Simulation summary

ZnNi2IrO6 [R3] | r2SCAN+U | effective mass of conduction electrons within the a–b plane 0.87 m_0 | electron effective mass along the c axis 3.8 m_0
HfZrTiNi2Pd2As4 [Pm, #6] | r2SCAN | (ρλ)_max (worst transport axis) 179 ×10⁻¹⁶ Ω m²